With HSE06 on r2SCAN geometries, we obtain for a Ga atom (bonded to 4 O at 1.82 to 1.87 Å) (the 3rd highest in coupling of 3 such) in low-density a-InGaZnO4 (ρ = 5.24 g/cm³) (defect-free, quenched sample 4) (remark: such values missed their lab check; a learned potential made the glass) a ⁷¹Ga quadrupole coupling C_Q (eQV_zz/h) of 13.4 MHz.